DFT results

InAuPtCa (space group R3m) / HSE06 (remark: doubtful: it includes the strain energy of another functional's geometry) / formation energy -0.69 eV per atom
Al₄PN₂Sb (space group Pm) / vdW-DF3-opt1 / formation energy -0.74 eV per atom
TiZn (space group P4/nmm) / LDA / formation energy -0.18 eV per atom
Sc2RhSn (space group P4/mmm) / PBEsol / formation energy -0.80 eV per atom
MoTiGeC₃ (space group P3m1) / LAK (remark: doubtful: it includes the strain energy of another functional's geometry) / formation energy 0.20 eV per atom
Bi₄Al₂Ga₃Sb (space group P1) / r²SCAN+D4 / formation energy -0.03 eV per atom
In4PAs2Sb (space group R3m) / r2SCAN / formation energy -0.32 eV per atom
Mg₂YSbO₆ (space group R3) / r2SCAN / formation energy -2.74 eV per atom
CuMnSe₂ (space group P4̄m2) / SCAN+rVV10 / formation energy -0.46 eV per atom
Au₂GaScO₆ (space group P2/m) / rMS-RPBEl (remark: doubtful: it includes the strain energy of another functional's geometry) / formation energy -1.20 eV per atom
Pb₂Cd₃ZnSr₂Si₂ (space group C2) / HSE06 / formation energy -0.19 eV per atom
Ta₂Nb₂CN₂ (space group Imm2) / r2SCAN / formation energy -0.96 eV per atom
In₂Ru₃W (space group P4/mmm) / SCAN+rVV10 / formation energy 0.00 eV per atom
Ga₃In₃As₄P₂ (space group P3m1) / HSE06 (remark: doubtful: it includes the strain energy of another functional's geometry) / formation energy -0.38 eV per atom
Ba2Al7Sn (space group P-4m2) / optB88-vdW / formation energy -0.36 eV per atom
Al₇P₄As₃ (space group R3m) / optB88-vdW (remark: doubtful: it includes the strain energy of another functional's geometry) / formation energy -0.67 eV per atom